First-principles data

According to HSE06, the point defect Na_{In} in bixbyite In2O3 (Ia-3) (charge -1, spin 1/2, on the In site with 6 O at a mean 2.18 Å, about C1 symmetry, nucleus: In with 6 O at 2.12 to 2.22 Å, 2.16 Å from the atom with the most spin) (remark: this charge is never the stable one; the isotropic part lacks core polarization) has a principal ¹¹⁵In hyperfine value (smallest in size) of -103 MHz, a principal ¹¹⁵In hyperfine value (middle in size) of -108 MHz and a principal ¹¹⁵In hyperfine value (largest in size) of -113 MHz.

According to HSE06, Al_{Zn}-V_{Zn} in GaInO4Zn (P2/m) (Ga and Zn ordered in rows, charge 0, spin 1/2, about C1 symmetry, nucleus: In with 6 O at 2.10 to 2.28 Å, 4.62 Å from the atom with the most spin) (remark: this charge is never the stable one; the isotropic part lacks core polarization) has a principal ¹¹⁵In hyperfine value (smallest in size) of -14.2 MHz, a principal ¹¹⁵In hyperfine value (middle in size) of -15.4 MHz and a principal ¹¹⁵In hyperfine value (largest in size) of -15.5 MHz.

According to HSE06, the point defect V_{In} in zincblende InP (F-43m) (charge -1, spin 1, about C2v symmetry, nucleus: In with 4 P at 2.55 to 2.57 Å, 2.56 Å from the atom with the most spin, mean of 6 alike) (remark: a lower, rearranged state exists; the ground state is unsure; the isotropic part lacks core polarization) has a principal ¹¹⁵In hyperfine value (smallest in size) of -47.0 MHz, a principal ¹¹⁵In hyperfine value (middle in size) of -49.9 MHz and a principal ¹¹⁵In hyperfine value (largest in size) of -52.5 MHz.